[r²SCAN] Mn at the Σ19 (331) symmetric tilt boundary about the [1-10] axis in fcc Cu, on the Cu site under the strongest compression, 1 solute/1.11 nm² (remark: this method missed its lab check): segregation energy from a substitutional site in bulk Cu (negative if bound) = 0.12 eV